Calculated properties

According to r²SCAN+SOC, silicon-site arsenic (As$_{Si}$) in orthorhombic Zr$_3$SiC in Cmcm (doped with 16.7% arsenic) has an electronic density of states near the Fermi level (within about 0.4 eV) of 0.539 states/eV per atom.
According to DFT-LDA, a neutral Au vacancy (site 3 of 7) in Au14CuGe in Amm2 (32-atom cell, from the pure elements) (remark: doubtful: it includes the strain energy of another functional's geometry) has a ΔE$_f$ of 0.85 eV.
At the MACE-MPA-0 (machine-learned potential) level, cubic CdSn$_3$Te$_4$ in Pm$\bar{3}$m shows a bulk elastic modulus of 38 GPa.
At the DFT (PBEsol) level, As substituting for O in Ca3SiO in Imma (1 in 6) shows a substitution energy E$_{sub}$ of 6.64 eV.
According to DFT (PBEsol), tetragonal CsRb$_3$Te$_2$Cl$_8$Br$_4$ in P$\bar{4}$m2 has a directionally averaged hole effective mass (harmonic mean) of 1.305 m₀, a highest zone-center phonon frequency of the computed cell of 270.9 1/cm and an energy of mixing ΔE$_{mix}$ (reference states: Cs$_2$TeCl$_4$Br$_2$ and Rb$_2$TeCl$_4$Br$_2$, both in space group I4/mmm) of 0.562 meV/atom.
According to HSE06 hybrid DFT, a neutral gallium-on-indium antisite defect (Ga$_{In}$) (site 2 of 3) in monoclinic In$_3$Ga$_4$AlSb$_8$ in Pm (32-atom supercell) has a theoretical largest E$_g$ near the Fermi energy of 0.449 eV and a theoretical ε(lowest unoccupied) − ε(highest occupied) of 0.449 eV.
According to r2SCAN meta-GGA, monoclinic Ca$_4$Al$_3$GaO$_{10}$ in Cm (remark: doubtful) has a directionally averaged hole effective mass (harmonic mean) of 1.297 m₀.
At the r2SCAN meta-GGA level, tetragonal HgZn$_2$Te$_3$ in I$\bar{4}$m2 shows a heat of formation of -0.43 eV atom⁻¹.
At the r2SCAN meta-GGA level, tetragonal FeNi$_6$ (100) in I4/mmm (film 6.1 angstroms in thickness) shows an avg. NN distance r$_{NN}$ of 2.387 Å, a film thickness measured between the outermost atomic centers of 4.801 Å and a separation of the closest pair of atoms of 2.371 Å.
According to HISS, GaAlAs2 in Cm has an electronic density of states near the Fermi level (within about 0.4 eV) of 0.279 states/eV per atom.
According to r²SCAN+D3(BJ), barium-site niobium (Nb$_{Ba}$) in rhombohedral Ba$_2$BiTaO$_6$ in R$\bar{3}$ (1 of 6 replaced) has a substitution energy E$_{sub}$ of 4.16 eV.
According to r²SCAN+D3(BJ), monoclinic Sn$_6$Se$_{11}$S in Cm (remark: doubtful) has a directionally averaged hole effective mass (harmonic mean) of 0.573 m₀.
At the HSE06 hybrid DFT level, neutral fluorine at an interstitial site (F$_{i}$) in monoclinic MgNi$_2$O$_4$ in C2/m (28-site supercell, all Δμ = 0 relative to the elemental phases) (remark: doubtful: it includes the strain energy of another functional's geometry) shows a ΔE$_f$ of -0.53 eV.
At the HSE06 hybrid DFT level, hexagonal Sr$_2$Au$_2$PAs (11$\bar{2}$0) in P$\bar{6}$m2 (film 8.8 angstroms in thickness) shows a conduction band minimum below the vacuum level of 2.91 eV.
According to r²SCAN+SOC, the (101) surface of Ti5AuIn4 in P4/mmm (11.7 Å film) has an electronic density of states near the Fermi level (within about 0.2 eV) of 0.912 states/eV per atom.
According to SG4, tetragonal WRu$_3$CoSi$_5$ (110) in P4mm (film 8.2 angstroms in thickness) has an electronic density of states near the Fermi level (within about 0.2 eV) of 0.536 states/eV per atom.
According to HSE06 hybrid DFT, tetragonal Sc$_2$Cu$_2$Bi (101) in P4/mbm (film 6.7 angstroms in thickness) has a theoretical energy band gap of 0.00 eV.
At the r2SCAN meta-GGA level, the (100) surface of YCu2Si2 in I4/mmm (5.9 Å film) shows a work function φ of 4.23 eV.
According to HSEsol, bismuth-site tin (Sn$_{Bi}$) in tetragonal Pd$_9$Al$_2$Bi in P4/mmm (1 of 4 replaced) has an electronic density of states near the Fermi level (within about 0.4 eV) of 0.313 states/eV per atom.
At the DFT-LDA level, monoclinic SnGaF$_5$ in C2/c shows a theoretical largest E$_g$ near the Fermi energy of 3.582 eV and a theoretical ε(lowest unoccupied) − ε(highest occupied) of 3.582 eV.
According to PBEsol+DMFT, an indium substitutional on molybdenum (InMo) (site 2 of 2) in TaMo2ReSe8 in No. 25 (sublattice concentration 1/4) has a maximum PM-phase persistent d-shell moment of 0.449 Bohr magnetons and a largest instantaneous d-electron local moment of 1.821 Bohr magnetons.
According to HSE06 hybrid DFT, rhombohedral Ga$_4$Al$_3$P$_4$As$_3$ in R3m has a theoretical largest E$_g$ near the Fermi energy of 1.976 eV and a theoretical ε(lowest unoccupied) − ε(highest occupied) of 1.976 eV.
At the r2SCAN meta-GGA level, a neutral Se-on-Cu antisite in NaCuMnSe2 in Cm (30-atom cell) shows a theoretical largest E$_g$ near the Fermi energy of 0.393 eV and a theoretical ε(lowest unoccupied) − ε(highest occupied) of 0.000 eV.
According to r2SCAN meta-GGA, a neutral oxygen monovacancy (V$_{O}$) (site 4 of 4) in body-centered tetragonal NbO$_2$ in I4$_1$/a (48-atom cell, Nb-rich growth conditions) has a ΔE$_f$ of 1.94 eV.